Formula & Symmetry & System & Theory & Result \\
\hline
CuAuBe2 & Fm-3m & - & DFT-r2SCAN & shear modulus 57 GPa; Young's modulus 154 GPa \\
Cs4SnO4 & C2/c & start: r²SCAN & G0W0 from r2SCAN & least direct gap by G0W0 from r2SCAN 4.70 eV; excess of the least direct gap over the band gap by G0W0 from r2SCAN 0.05 eV \\